Relaxed structures from a DFT study of a free-standing 1.19 nm thick (101) film of MoSi2 (I4/mmm); 12 atomic layers, both faces Si-terminated and cut 0.99 Å above the next Mo layer, with 7.4 H atoms/nm² adsorbed in an ordered layer on the top face

They can include metastable forms, forms that only their symmetry keeps from distorting, and reference structures, such as a clean host or a free molecule. Many lattices were held, and may come from another functional.

A film (1 H, 4 Mo and 8 Si atoms), relaxed in PBEsol:
13
Lattice="3.2033 0 0 1.6017 4.2253 0 0 0 25.9" pbc="T T F"
Si 3.19 1.119 7.658
Mo 3.19 3.582 8.56
Si 1.588 1.82 9.45
Si 4.791 4.221 10.425
Mo 3.189 2.422 11.463
Si 1.588 0.625 12.41
Si 1.588 3.023 13.392
Mo 3.19 1.224 14.391
Si 3.19 3.661 15.372
Si 1.588 1.836 16.331
Mo 3.19 0.034 17.344
Si 3.19 2.451 18.249
H 1.589 0.421 18.334

A film (1 H, 4 Mo and 8 Si atoms), relaxed in PBEsol:
13
Lattice="3.2033 0 0 1.6017 4.2253 0 0 0 25.9" pbc="T T F"
Si 3.19 1.216 7.738
Mo 3.19 3.676 8.633
Si 1.588 1.914 9.529
Si 3.19 0.093 10.504
Mo 3.19 2.516 11.533
Si 1.588 0.719 12.492
Si 1.588 3.12 13.47
Mo 3.19 1.322 14.461
Si 3.19 3.76 15.457
Si 1.588 1.936 16.413
Mo 3.19 0.163 17.381
Si 3.19 2.664 18.215
H 3.19 1.228 19.024

A film (1 H, 4 Mo and 8 Si atoms), relaxed in r2SCAN:
13
Lattice="3.2033 0 0 1.6017 4.2253 0 0 0 25.9" pbc="T T F"
Si 3.19 1.224 7.723
Mo 3.19 3.682 8.614
Si 1.588 1.918 9.514
Si 3.19 0.097 10.491
Mo 3.19 2.516 11.524
Si 1.588 0.717 12.489
Si 1.588 3.115 13.467
Mo 3.19 1.315 14.462
Si 3.19 3.749 15.467
Si 1.588 1.927 16.424
Mo 3.19 0.145 17.391
Si 3.19 2.647 18.225
H 3.19 1.275 19.061

A film (1 H, 4 Mo and 8 Si atoms), relaxed in PBEsol:
13
Lattice="3.2033 0 0 1.6017 4.2253 0 0 0 25.9" pbc="T T F"
Si 3.2 1.04 7.594
Mo 3.2 3.504 8.498
Si 1.598 1.739 9.386
Si 1.598 4.14 10.361
Mo 3.2 2.339 11.403
Si 1.598 0.542 12.348
Si 1.598 2.943 13.331
Mo 3.2 1.145 14.333
Si 3.2 3.573 15.333
Si 1.598 1.731 16.25
Mo 1.598 4.17 17.287
Si 3.2 2.385 18.075
H 1.598 3.173 18.837

A film (1 H, 4 Mo and 8 Si atoms), relaxed in r2SCAN:
13
Lattice="3.2033 0 0 1.6017 4.2253 0 0 0 25.9" pbc="T T F"
Si 3.2 1.051 7.578
Mo 3.2 3.511 8.48
Si 1.598 1.745 9.372
Si 1.598 4.147 10.352
Mo 3.2 2.345 11.395
Si 1.598 0.545 12.348
Si 1.598 2.946 13.332
Mo 3.2 1.146 14.336
Si 3.2 3.57 15.344
Si 1.598 1.728 16.262
Mo 1.598 4.162 17.301
Si 3.2 2.381 18.089
H 1.598 3.147 18.847
